DFT results

1. a-InGaZnO₄ (cooling rate 270 K/ps), O atom (bonded to 1 In and 2 Ga; 3.31 Å from the defect) at interstitial H (charge -1; as a hydroxyl; nearest metals Ga at 2.3 Å, Ga at 2.6 Å, In at 2.9 Å, Ga at 2.9 Å and Zn at 3.0 Å): HSE06 on r2SCAN geometries (remark: such values missed their lab check; a learned potential made the glass; metals trap two of the electrons, and in HSE06 such forms are almost never as stable as charge +1; includes a lasting rearrangement of the glass) ¹⁷O C_Q 5.90 MHz